Calculated properties

a 5-layer stack of WSe2 in AbA CaC AbA BcB CaC stacking, sites lettered from the bottom, anions in capitals by rev-vdW-DF2 with spin-orbit coupling (remark: not checked against measurements) → difference in mean electrostatic potential at the atomic sites (layer 2 minus layer 1, counted from the bottom) 59.7 mV, difference in mean electrostatic potential at the atomic sites (layer 3 minus layer 2, counted from the bottom) -51.2 mV, difference in mean electrostatic potential at the atomic sites (layer 4 minus layer 3, counted from the bottom) -53.0 mV, difference in mean electrostatic potential at the atomic sites (layer 5 minus layer 4, counted from the bottom) -61.3 mV
5-layer stack of MoS2 in AbA CaC BcB CaC AbA stacking, stacking listed bottom to top, anions in uppercase by LDA (remark: not checked against measurements) → difference in mean electrostatic potential at the atomic sites (layer 2 minus layer 1, counted from the bottom) 96.4 mV, difference in mean electrostatic potential at the atomic sites (layer 3 minus layer 2, counted from the bottom) 80.8 mV, difference in mean electrostatic potential at the atomic sites (layer 4 minus layer 3, counted from the bottom) -80.8 mV, difference in mean electrostatic potential at the atomic sites (layer 5 minus layer 4, counted from the bottom) -96.4 mV
a 5-layer stack of WS2 in AbA BaB AcA CaC AcA stacking, sites lettered from the bottom, anions in capitals by rev-vdW-DF2 with spin-orbit coupling (remark: not checked against measurements) → difference in mean electrostatic potential at the atomic sites (layer 2 minus layer 1, counted from the bottom) 8.3 mV, difference in mean electrostatic potential at the atomic sites (layer 3 minus layer 2, counted from the bottom) -60.1 mV, difference in mean electrostatic potential at the atomic sites (layer 4 minus layer 3, counted from the bottom) -1.1 mV, difference in mean electrostatic potential at the atomic sites (layer 5 minus layer 4, counted from the bottom) -8.1 mV